Simulation summary

unsupported 6-cation-layer (001) slab cleaved from ferroelectric o-HfO2 (Pca21), polar direction [001], 1×2 periodicity, adsorbed F⁻ (positive face) and F substituting for lattice O (negative face), each at 3 per 52 Å² cell by r²SCAN on r²SCAN+rVV10 geometries (remark: not checked against measurements; it may have no barrier to the lower form; only metastable) => vacuum level at the polarization's positive face minus that at its negative face -0.14 eV